amorphous InGaZnO4 of low density (4.75 g/cm³), H atom (neighbours Zn at 1.80 Å (which has 3 O), In at 1.95 Å (5 O), Zn at 2.07 Å (3 O); nearest O at 2.66 and 2.77 Å; H at 2.17 Å) at an O vacancy holding two H (charge +1; as two H on metals; the missing O was bonded to 1 In and 3 Zn; nearest metals Zn at 1.8 Å, In at 2.0 Å, Zn at 2.1 Å, Zn at 3.0 Å and Zn at 3.1 Å) by HSE06 on r2SCAN geometries (remark: a learned potential made the glass; the structure isn't a minimum in HSE06; this form is never the stable one in HSE06) => integrated s spin density within the atom's PAW sphere 0.040 electrons